First-principles data

Calculations on the aqueous cleavage of the P-O bond of PO(OH)2-OSi(OH)3 (a cluster model of phosphosilicate glass) by HF with H3O⁺ (3 extra explicit H2O, [preassociated etchant] = 1 M, associative mechanism) with PBE0-D3(BJ)/SMD//B3LYP-D4 (remark: this method missed its lab check; the change with temperature is unreliable) yield a log10 of the Eyring rate per bond in s⁻¹ (80 °C, 1 mol/L of preassociated etchant) of -2.8.
With ωB97M-V/C-PCM//B3LYP-D4 with no outer waters and a literature proton hydration energy, we obtain for the ionization equilibrium [MnO3(OH)]⁻ ⇌ H⁺ + [MnO4]²⁻ in water (remark: the same calculation in ωB97M-V/SMD missed its lab check) a pKa at 25 °C of 17.7.